C14 Laves phase Co2Ta, molybdenum at the tantalum position, 1 in 12 by r2SCAN+rVV10 => average DOS within approximately ±0.4 eV of the Fermi level 1.187 states/eV per atom, spin polarisation near the Fermi level -17.34 %, net μ_spin per cell 38.31 Bohr magnetons, maximum site-projected spin moment 1.693 Bohr magnetons
Al4AuPdY2 (No. 38), neutral antisite yttrium on the palladium sublattice, 32-atom cell by TPSS => average DOS within approximately ±0.4 eV of the Fermi level 0.418 states/eV per atom